r²SCAN+rVV10 run on isolated GaN(100) slab of 8 cation planes built from the B1 (Fm-3m) phase, clean surface (remark: not checked against measurements) finished: tensile (+) or compressive (−) surface stress along the cell's 2.98 Å axis = 4.14 N/m, surface stress f⊥ (perpendicular to the 2.98 Å cell edge, positive for tension) = 4.14 N/m, magnitude of the surface shear stress along the 2.98 Å cell edge = 0.00 N/m